Simulation summary

clean Si(111)-2×2 with adatoms, band of the Si-H stretch of SiH bonded to four Si (one mode per cell) at the reacting site after the step SiH3CH3(g) → SiH2CH3* + H* (at an adatom and the nearest rest atom (bare Si and bare Si)), 1.5 nm² cell by rev-vdW-DF2 (remark: not checked against measurements; the product may have lower forms) -> IR band intensity per simulation cell (electric field along the surface normal) 53 km/mol
amorphous SiO2 with 4.1 OH per nm², band of the bend of OH bonded to Si (mixed with the Si-O stretch of OH bonded to Si; motion of the slab's own bonds; the higher in wavenumber of 2 such; one mode per cell) at the reacting site before the step O-H* + SiMe3Cl → O-SiMe2Cl* + CH4, 1.5 nm² cell by PBEsol (remark: not checked against measurements; one small patch, and a learned potential made the glass; less sure, as it couples to atoms that were held; rough, from few k-points) -> IIR per cell (in-plane, x + y) 280 km/mol
β-Si3N4(0001) with 6.0 NH2 and 6.0 NH per nm², band of the antisymmetric deformation of CH3 bonded to O (6 modes per cell) at the reacting site after the step N-H* + Hf(OMe)4 → N-Hf(OMe)3* + MeOH, 1.5 nm² cell by rev-vdW-DF2 (remark: not checked against measurements; the product may have lower forms) -> IR band intensity per simulation cell (electric field along the surface normal) 3.9 km/mol
Ge(100)-(2×1) with 0.5 ML SH and 0.5 ML H (one of each on every dimer, SH all on one side of the row), band of the torsion of SH bonded to Ge (one mode per cell), slab model with a cell area of 1.3 nm² by PBEsol (remark: not checked against measurements; rough, from few k-points) -> IIR per cell (in-plane, x + y) 2.7 km/mol
hydroxylated m-HfO2(-111) surface (OH coverage: 2.3 nm⁻² terminal, 2.3 nm⁻² bridging), band of the antisymmetric C-F stretch of CF bonded to C and two F (mixed with the skeletal bend at C bonded to C and three F; the lower in wavenumber of 2 such; one mode per cell) at the reacting site after the step OH* + CF3COOH → O2CCF3* + H2O, slab model with a cell area of 1.3 nm² by PBEsol (remark: not checked against measurements; the product may have lower forms) -> IR band intensity per simulation cell (electric field along the surface normal) 6.9 km/mol
AlN(0001) surface with 75% of the surface Al sites terminated by NH2 and 25% by NH3, band of the umbrella of NH3 bonded to Al (3 modes per cell), slab model with a cell area of 1.0 nm² by r2SCAN+rVV10 (remark: not checked against measurements; the slab has an unscreened polarization field) -> IR band intensity per simulation cell (electric field along the surface normal) 110 km/mol
hydroxylated (0001) surface of α-Al2O3 at a bridging OH coverage of 15.3 nm⁻², band of the bend of OH bonded to two Al (the highest in wavenumber of 3 such; 5 modes per cell) at the reacting site before the step O-H* + MoF6 → O-MoF5* + HF, slab model with a cell area of 1.4 nm² by PBEsol (remark: not checked against measurements; rough, from few k-points) -> IIR per cell (in-plane, x + y) 480 km/mol
4H-SiC(0001), with one H on each top Si atom, band of the skeletal bend at Mo bonded to Cl, two O and Si (mixed with the Mo-Cl stretch of Cl bonded to Mo; one mode per cell) at the reacting site after the step Si-H* + MoO2Cl2 → Si-MoO2Cl* + HCl, 1.0 nm² cell by r2SCAN+rVV10 (remark: not checked against measurements; the product may have lower forms) -> IR band intensity per simulation cell (electric field along the surface normal) 4.0 km/mol